Computed values

When amorphous Si78B13Ca9 oxynitride with 71% N is calculated with r2SCAN+rVV10 (remark: a learned potential made the glass), the mean Born effective charge of boron is 1.98 e, the mean Born effective charge of calcium is 2.44 e, the mean Born effective charge of nitrogen is -2.31 e, the mean Born effective charge of oxygen is -1.97 e and the mean Born effective charge of silicon is 3.25 e.